First-principles data

According to DFT-r2SCAN, TiSBr (P2_1/m) has a ΔEf of -1.54 eV atom⁻¹.
According to DFT-r2SCAN, Zr4SnB2Te (P-6m2) has a bulk modulus B of 118 GPa.
At the derived from r²SCAN and from the RPA on formation and cohesion (on PBE's orbitals) level, Ti3NH4 (R-3m) shows a RPA correction to E_form of 0.11 eV atom⁻¹.
At the PET-OMat, in a cluster expansion on structures that the potential relaxed and DFT didn't level, PmAu4Zn2 (I4/mmm) (pair: Au Zn) shows an order–disorder transition temperature from an MLIP-based cluster expansion of 1470 K, a cluster-expansion antisite content at 1000 K based on a machine-learning force field of 15.3 % and an ordering energy from an MLIP-based cluster expansion of 78 meV/atom.